First-principles data

perturbation theory (r²SCAN) predicts that SnSi [F-43m] (temperature: 600, bands: hse06, carriers: electrons, doping: 19) has an ε∞ (AMSET input) of 14.7.
r2SCAN predicts that BaGa2Si4 [Fddd, #70] has a shear modulus G of 33 GPa and an E-modulus of 85 GPa.
HSE06 predicts that NaBO2 [I-42d, #122] has a magnetization M of 0.00 μB/atom.
r2SCAN predicts that GePS [Pnna, #52] has a shear modulus G of 16 GPa and an E-modulus of 39 GPa.
r2SCAN gives Pt7Al3O6 [P-3m1, #164] an atomic volume of 11.7 Å³ per atom.
phonons alone in r²SCAN, at 300 K gives ordered Ta0.2Nb0.8Cd [Amm2, #38] a r2SCAN electron mean free path at 300 K of 3.9 nm.
r²SCAN+rVV10 gives Na9Tl3Bi4 [Pm-3m, #221] an atomic volume of 27.3 Å³ per atom.
r²SCAN+U+rVV10 predicts that NaW(O2)F5 [Fmm2, #42] has a magnetization M of 0.00 μB/atom.
HSE06 predicts that IrPTe [Pca21] has a magnetization M of 0.00 μB/atom.
r2SCAN gives the (10-11) facet of ThAu2Sn [P6_3/mmc, #194] a work function of 3.61 eV.
r²SCAN+rVV10 gives the (1 0 -1) facet of Cs3AlBi2 [C2/m, #12] a surface energy of 0.24 J m-2.
PBEsol gives the (0001) facet of LiRh2Ga3 [P-3m1, #164] a surface energy of 1.02 J m-2.
r2SCAN predicts that the (0 0 1) facet of Pb4La4Ti7O24 [P1, #1] has a surface energy of 0.94 J m-2.
r²SCAN+rVV10 predicts that InPSe2S2 [C2/m, #12] has a density of 4.13 g/cm^3, an energy relative to competing phases of 54 meV/atom and a cohesive energy per atom of 3.35 eV per atom.
r²SCAN+rVV10 gives KNa3InGa3BiSb15 [Pm, #6] (temperature: 300) a phonon thermal conductivity along the c axis at 300 K from r2SCAN Boltzmann transport calculations of 0.31 W/m-K.
phonons alone in PBEsol, at 300 K predicts that ordered Zr0.5Ti0.5N [R-3m, #166] has an electron mean free path at 300 K of 4.6 nm.
r²SCAN+rVV10 gives ZnSiAs2 [P-4m2] a magnetization M of 0.00 μB/atom.
r²SCAN+U gives Ca3WO6 [R-3, #148] a density of 4.79 g/cm^3 and an energy relative to competing phases of -58 meV/atom.
r²SCAN's bands fitted to HSE06's (with spin-orbit coupling) gives Ba3Bi4 [Fdd2, #43] (temperature: 300, bands: hse06, carriers: holes, doping: 19) a HSE06+SOC band gap of the bands used of 0.13 eV.
r2SCAN predicts that MgCo2O4 [P4_122, #91] has a direction-averaged CLTE at 300 K (full QHA with r2SCAN) of 6.1 ppm/°C, a proportion of the positive part of the thermal expansion coefficient α at 300 K cancelled by phonons with Grüneisen parameter γ < 0, from the r2SCAN functional of 0.00 % and a lattice heat conductivity over linear thermal expansivity (λ_lat/α) at 300 K with the r2SCAN functional of 5.20 MW/m.
r2SCAN gives ZrTaMn2Ni4Sb4 [I-4, #82] a shear modulus G of 65 GPa and an E-modulus of 166 GPa.
r²SCAN+D4 predicts that TiGeTe3 [R3m, #160] has an atomic volume of 28.0 Å³ per atom.
AMSET without the carriers' screening of phonons (r²SCAN's bands fitted to HSE06's, with spin-orbit coupling) gives PdBr2 [R-3, #148] an AMSET-calculated electron mobility μe at 600 K of 4 cm²/Vs, an n-type PF_max at 600 K calculated with AMSET of 5.5 μW/(cm K²), an AMSET thermopower at n = 10¹⁹ cm⁻³ and T = 600 K of -549 μV/K, a zT_max (n-type, 600 K, assumed κ_lat) of 0.29, an AMSET-calculated n-type mobility at 600 K along the axis with the second-highest mobility of 3 cm²/Vs and an electron POP scattering rate at 600 K (undoped crystal) of 101.8 per ps.
r2SCAN predicts that SrIr2O4 [P21/m] has a formation energy from the elements of -1.37 eV per atom.
r²SCAN+U predicts that Cs2InHfV3O12 [P2_13, #198] has an atomic volume of 16.6 Å³ per atom.
r²SCAN+rVV10 predicts that Pt5Hf4SnS20 [P2/m] has a formation energy from the elements of -0.99 eV per atom.
harmonic phonons in HSE06 (as a correction to r²SCAN's) predicts that AlVO4 [P-1, #2] has an average phonon frequency (HSE06) of 463 cm-1, a zero-point vibrational energy calculated with HSE06 of 86.1 meV/atom, a wavenumber of the softest cell-doubling phonon with the HSE06 hybrid functional (negative when imaginary) of 65 cm-1, a HSE06 maximum phonon frequency ω_max of 1111 cm-1, a HSE06 rms displacement of V along one axis at 0 K of 0.0356 angstrom and an average V force constant calculated with the HSE06 hybrid functional of 851 N/m.
r²SCAN+U gives MnTiSiO5 [P-1] a density of 3.81 g/cm^3.
r2SCAN predicts that SrSc2O4 [Cmcm, #63] has a mean refractive index change per unit pressure of 0.85 10⁻³ per GPa, a largest stress-optical coefficient of 4.43 per TPa, a maximum acousto-optic figure of merit M2 for longitudinal waves of 0.41 10⁻¹⁵ s³/kg and a highest value of the Brillouin figure n⁷p²/(ρv) of 47.3 10⁻⁹ m² s/kg.
r2SCAN predicts that SnNb3O8 [Pmmm, #47] has a formation energy from the elements of -2.51 eV per atom.
strained cells' stresses (r²SCAN+rVV10) predicts that ordered Ge0.8Si0.2Te [R3m, #160] (temperature: 600, bands: hse06, carriers: electrons, doping: 19) has a longitudinal elastic modulus (AMSET input) of 80 GPa.
r2SCAN gives Li2Ca8O9 [P-3m1, #164] a magnetization M of 0.00 μB/atom.